DFT results

Q: What does HSEsol give for a two-dimensional crystal of Li2PdBr6 (#162) (3 monolayers)?
A: The calculated band gap Eg is 2.2 eV.

Task: estimate the DFT (r2SCAN) result for the point defect La_Ga^0 (4-fold site) in La2Pt4Ga3Si (#115) (simulation box of 30 atoms).
Answer: electronic density of states near the Fermi level (within about 0.4 eV) 0.529 states/eV per atom

Q: What does DFT (r2SCAN) give for the (10-10) NiPo surface (#194) (7.2 Å thick layer)?
A: The surface formation energy is 0.5 J m-2.

Q: What does r²SCAN+rVV10 give for a neutral Pd vacancy (site 1 of 4) in Nb2Pd9Bi (P4/mmm) (24-atom cell)?
A: The electronic density of states near the Fermi level (within about 0.4 eV) is 0.618 states/eV per atom.

Task: estimate the DFT (r2SCAN) result for Y4AsP2Sb (#65).
Answer: electronic density of states near the Fermi level (within about 0.4 eV) 0.098 states/eV per atom and enthalpy of mixing ΔH_mix from the Cmmm end members Y4As3Sb and Y4P3Sb 16.33 meV atom⁻¹

Task: estimate the SOGGA result for a (10-10) slab of Rb2LiCrI6 (~14 Å thick, indexed on the ordered crystal's axes).
Answer: largest single-site spin moment (m_max) 2.976 μ_B

Task: estimate the r²SCAN+D3(BJ) result for a two-dimensional crystal of HfZr2TiS8.
Answer: VBM depth below vacuum 6.6 eV

Q: What does DFT (r2SCAN) give for Ba4C4BrCl (#5)?
A: The calculated band gap Eg is 0.0 eV.

Task: estimate the hybrid DFT (HSE06) result for Co3NiPt4 (#1) (remark: doubtful: it includes the strain energy of another functional's geometry).
Answer: formation enthalpy -0.4 eV per atom

Q: What does MACE-MPA-0 (machine-learned potential) give for the (010) Ba2MgAl2As4 surface (#12) (4.0 Å thick layer)?
A: The surface formation energy is 0.4 J m-2.

Task: estimate the DFT (LDA) result for the (11-20) TaFeB4 surface (#191) (9.3 Å thick layer).
Answer: calculated band gap Eg 0.0 eV

Task: estimate the DFT (PBEsol) result for the point defect Hf_Zr (next to 4 Sc and 8 Zr) in Sc4Zr5 (#139) (sublattice concentration 1/15).
Answer: electronic density of states near the Fermi level (within about 0.4 eV) 1.369 states/eV per atom

Task: estimate the DFT (PBEsol) result for the point defect Va_N^0 (next to 3 Sc and 3 Y) in Y3Sc2InN6 (#164) (simulation box of 48 atoms).
Answer: calculated widest band gap in the vicinity of the Fermi level 0.427 eV and calculated highest occupied to lowest unoccupied eigenvalue gap 0.000 eV

Task: estimate the hybrid DFT (HSE06) result for the (100) surface of tetragonal BaO2 (I4/mmm) (20.8 Å film).
Answer: electron affinity χ 1.2 eV

Task: estimate the r²SCAN+SOC result for the (11-20) surface of Pd2Cu7 (P-31m) (6.8 Å film).
Answer: work function φ 4.7 eV

Q: What does r²SCAN+rVV10 give for the point defect Sb_P in BaAu2P4 (#70) (sublattice concentration 1/16)?
A: The substitutional energy is 0.6 eV.

Q: What does DD-r²SCANH give for scheelite-type CaWO4?
A: The calculated widest band gap in the vicinity of the Fermi level is 7.175 eV and the calculated highest occupied to lowest unoccupied eigenvalue gap is 7.175 eV.

Q: What does BEEF-vdW give for CaNiSi3 (#107) (remark: doubtful: it includes the strain energy of another functional's geometry)?
A: The formation enthalpy is -0.4 eV per atom.

Q: What does HISS give for the (100) surface of HfAsP (P4/nmm) (3.6 Å film)?
A: The calculated band gap Eg is 1.1 eV.

Task: estimate the rev-vdW-DF2 result for Ni3InC (#166).
Answer: electronic density of states near the Fermi level (within about 0.4 eV) 0.509 states/eV per atom

Q: What does DFT (r2SCAN) give for the (100) surface of rutile VO2 (P42/mnm) (11.3 Å film)?
A: The magnetization M is 0.3 μB/atom.

Q: What does PET-OMat-S (machine-learned potential) give for Cs3RbGd4Se8 (#166)?
A: The elastic modulus C44 is 19.82 GPa, the highest Γ-point phonon frequency of the simulation cell is 158.6 cm⁻¹, the enthalpy of mixing ΔH_mix from the R-3m end members RbGdSe2 and CsGdSe2 is 3.170 meV atom⁻¹, the νH is 0.249, the vL (polycrystal) is 3.335 km/s and the polycrystalline transverse sound velocity is 1.927 km/s.

Task: estimate the SOGGA11 result for ScIn2AlN4 (#156).
Answer: calculated widest band gap in the vicinity of the Fermi level 1.100 eV and calculated highest occupied to lowest unoccupied eigenvalue gap 1.100 eV

Q: What does RS-DDH give for the point defect Sb_S (site 1 of 3) in Zn8S3Se4Te (#6) (sublattice concentration 1/6) (remark: doubtful: a missing or small moment may come from starting with too little spin, or none)?
A: The calculated widest band gap in the vicinity of the Fermi level is 1.046 eV, the total spin magnetic moment of the cell is 0.000 μ_B and the largest single-site spin moment (m_max) is 0.000 μ_B.

Task: estimate the r²SCAN+rVV10 result for the point defect Sb_i^0 in KSnSb (#186) (simulation box of 24 atoms) (remark: doubtful: the moment doesn't fit the electron count, so bands are partly filled on this k-mesh).
Answer: total spin magnetic moment of the cell 0.518 μ_B and largest single-site spin moment (m_max) 0.100 μ_B

Q: What does vdW-DF2 give for the (101) ZnAl2Se4 surface (#121) (14.6 Å thick layer)?
A: The electron affinity χ is 4.4 eV.

Q: What does DFT (PBEsol) give for the (100) ScTaGa surface (#129) (9.7 Å thick layer)?
A: The work function φ is 3.7 eV.

Q: What does DFT (r2SCAN) give for the (010) Ti5V3C2N2 surface (#8) (10.2 Å thick layer)?
A: The work function φ is 3.9 eV.

Task: estimate the DFT (PBEsol) result for the (11-20) SrCuGe surface (#187) (8.3 Å thick layer).
Answer: surface formation energy 1.0 J m-2

Q: What does DFT (r2SCAN) give for a neutral Pd vacancy in VPt2Pd (P4/mmm) (32-atom cell)?
A: The mean radial displacement of the defect's first coordination shell (positive outward) is -0.075 Å and the largest atomic shift in the host crystal is 0.080 Å.

Task: estimate the DFT (r2SCAN) result for the point defect Be_Al in InGa2AlAs4 (#38) (sublattice concentration 1/4).
Answer: a-axis length 4.056 Å, unit-cell parameter b 8.143 Å, unit cell dimension c 11.50 Å, ⟨dNN⟩ (dopant site, 4-fold coordination) 2.320 Å and change in cell volume per atom -1.759 %

Q: What does DFT (r2SCAN) give for the point defect Mg_i^0 in MgPd5Bi (#123) (simulation box of 28 atoms)?
A: The electronic density of states near the Fermi level (within about 0.4 eV) is 0.333 states/eV per atom.